{"compound": "interstitial H in amorphous InGaZnO₄ (cooling rate of 3 × 10¹² K/s)", "system": "mean value over the sites", "method": "DD-PBE0", "remark": "a learned potential made the glass; not checked against measurements; in r2SCAN it would probably ionise first at some sites", "lowest single-hop barrier (charge -1, H moves among the metals) [eV]": 0.70}